Calculated properties

Fe2Co3Ga (P-3m1) was studied in LDA, where its net moment equals 1.6 μB per atom.
Within LDA, Zr-site vanadium in TiZrTe$_4$ (P2/m) (1 in every 4 substituted) is found to have a density of states within about 0.4 eV of the Fermi level of 0.499 states/eV per atom, a spin polarisation near the Fermi level of 19.66 %, a net spin moment of the cell of 1.847 μB and a largest spin moment on one atom of 1.616 μB.
Within PBEsol+DMFT, Cu$_2$Ni$_2$Co(0001) surface (P-3m1) (film thickness 10.2 Å) is found to have a largest lasting moment of a d shell in the paramagnet of 0.996 μB, a largest instantaneous moment of a d shell of 1.665 μB and a mass enhancement of the quasiparticles of 2.333.
Within HSE06+D3(BJ), a neutral S vacancy (6-fold site) in Sb2STe2 (Cm) (30-atom cell) is found to have a calculated gap between filled and empty levels of 0.138 eV.
The point defect V$_{Br}^{0}$ in a sheet of YFBr$_2$ (36-atom supercell, elemental reference states) was studied in r²SCAN+rVV10 (remark: doubtful: it includes the strain energy of another functional's geometry), where its defect formation energy equals 4.6 eV.
Within PBEsol, Pb$_3$MgS$_3$Se(010) surface (Cm) (film thickness 10.2 Å) is found to have a surface energy of 0.5 J/m².
InCu$_2$(001) surface (Cmcm) (film thickness 10.7 Å) was studied in r²SCAN+D4, where its density of states within about 0.2 eV of the Fermi level equals 0.316 states/eV per atom.
Pt substituting for Ni in Ti4Ni2O (Fd-3m) (1 in 8) was studied in r2SCAN, where its substitution energy equals -1.2 eV.
Sn substituting for In in InAl5PAs5 (P3m1) (1 in 4) was studied in r2SCAN, where its substitution energy equals 1.4 eV.
CdAl2SnO6 (R3) was studied in DD-r²SCANH, where its calculated widest gap near the Fermi level equals 5.181 eV and its calculated gap between filled and empty levels equals 5.181 eV.
Within r2SCAN, Al$_3$WHf$_2$ (R-3m) is found to have a lattice constant a of 5.258 Å and a lattice constant c of 13.10 Å.
The point defect V$_{Al}^{0}$ (site 1 of 3) in Al$_8$PdTi$_2$ (P4/mmm) (44-atom simulation cell) was studied in r2SCAN, where its density of states within about 0.4 eV of the Fermi level equals 0.438 states/eV per atom.
Within PBEsol, the point defect V$_{Ba}^{0}$ in HfYBa$_2$O$_6$ (Fm-3m) (40-atom supercell, elemental reference states) is found to have a defect formation energy of 8.5 eV.
The point defect V$_{Zn}^{0}$ (site 2 of 4) in Zn$_7$SSe$_6$ (Imm2) (28-atom supercell, elemental reference states) was studied in HSE06 (remark: doubtful: it includes the strain energy of another functional's geometry), where its defect formation energy equals 4.5 eV.
Within r2SCAN, Ge substituting for Al in NiCu2Al (I4/mmm) (11.1% Ge) is found to have a lattice constant a of 3.513 Å, a lattice constant c of 7.562 Å, a mean distance from the doped site to its 12 nearest neighbours of 2.549 Å and a change in volume per atom of 0.153 %.
NiIrMo$_2$Ge$_2$(001) surface (P-4m2) (film thickness 6.3 Å) was studied in r²SCAN+rVV10, where its net moment equals 0.4 μB per atom.
Fe5Sn (P2/m) was studied in r2SCAN, where its density of states within about 0.4 eV of the Fermi level equals 0.628 states/eV per atom, its spin polarisation near the Fermi level equals -41.84 % and its largest spin moment on one atom equals 2.732 μB.
B$_5$N$_3$PAs (Imm2) was studied in r2SCAN, where its lattice constant a equals 2.864 Å, its lattice constant b equals 2.875 Å and its lattice constant c equals 20.23 Å.
Ti15In6BiAs2 (Fmmm) was studied in PBEsol, where its bulk modulus equals 119 GPa.
Within r2SCAN, Pd$_{17}$InTi$_9$ (I4mm) is found to have a density of states within about 0.4 eV of the Fermi level of 0.529 states/eV per atom.
Within PBEsol, the point defect Ga$_{Al}^{0}$ (site 2 of 5) in Al$_5$GaAs$_3$Sb$_3$ (Cm) (24-atom supercell, elemental reference states) (remark: doubtful: it relaxed to a cell whose proportions differ from the given one's by over 8%) is found to have a defect formation energy of 0.0 eV.
Within r²SCAN+D4, the point defect V$_{Al}^{0}$ (site 5 of 5) in Al$_5$As$_4$Sb (Cm) (50-atom simulation cell) (remark: doubtful: the moment doesn't fit the electron count, so bands are partly filled on this k-mesh) is found to have a net spin moment of the cell of 0.745 μB and a largest spin moment on one atom of 0.261 μB.
Within PBEsol, the point defect Ga$_{As}^{0}$ in GaPt$_5$As (P4/mmm) (28-atom simulation cell) is found to have a density of states within about 0.4 eV of the Fermi level of 0.371 states/eV per atom.
CdPb$_2$Te$_3$ (Immm) was studied in v2-sregTM, where its calculated band gap equals 0.0 eV.